First-principles data

| Formula | Case | Theory | Result |
|---|---|---|---|
| sapphire (Al₂O₃) | carbon atom occupying an aluminum lattice site (C_Al), charge +2, spin 1/2, about C1 symmetry, nucleus: Al with 6 O at 1.85 to 1.97 Å, 3.36 Å from the atom with the most spin | HSE06 | aluminum-27 nuclear quadrupole coupling eQV_zz/h 1.98 MHz; nuclear quadrupole coupling asymmetry η 0.57; N↑ − N↓ in the atom's Voronoi cell 0.000 electrons; s-projected spin magnetization within the atom's PAW sphere -0.001 electrons; Np↑ − Np↓ in the atom's PAW sphere -0.001 electrons |
| wurtzite AlN | carbon-vacancy pair (C_N–V_N), charge +1, spin 1/2, about Cs symmetry, nucleus: Al with 2 N at 1.84 Å and 1 C at 1.85 Å, 3.47 Å from the atom with the most spin | DD-PBE0 on HSE06 geometries | aluminum-27 nuclear quadrupole coupling eQV_zz/h 28.2 MHz; N↑ − N↓ in the atom's Voronoi cell 0.057 electrons |